DFT results

We ran optB86b-vdW on polar α-In2Se3-type monolayer Al2Se3 covered with a monolayer of PtSe2 ((1×1)/(1×1) heterostructure, polar layer lattice-matched by strain, upon switching its polarization from away from to toward PtSe2) (remark: not checked against measurements) and found that its variation of the out-of-plane electrostatic potential step Δφ (upper vacuum minus lower vacuum) is 3.547 V and its change in the average electrostatic potential at the PtSe2 atoms relative to that at the polar-layer atoms is 1.769 V.